Compound  Space group  System  Method  Remark  Absolute Seebeck coefficient S(T = 900 K) at doping level N = 1e+18 cm⁻³ [μV/K]  Absolute Seebeck coefficient S(T = 900 K) at doping level N = 1e+19 cm⁻³ [μV/K]  Absolute Seebeck coefficient S(T = 900 K) at doping level N = 1e+20 cm⁻³ [μV/K]  Absolute Seebeck coefficient S(T = 900 K) at doping level N = 1e+21 cm⁻³ [μV/K]
hexagonal La₅Pb₃P  P6₃/mcm  electrons as charge carriers  HSE06+SOC  -  -29  -31  -45  -84
diamond cubic Si  Fd-3m  electrons  r²SCAN+SOC  The undoped crystal's own electrons and holes change the coefficient by 10 μV/K or more up to 10¹⁹ per cm³ at 900 K, and the second set's often at heavier doping and lower temperature too. Those values hang on the gap, and on giving electrons and holes the same relaxation time. r2SCAN usually makes a gap too narrow. HSE06 gives these bands a gap of 1.13 eV  -242  -454  -279  -122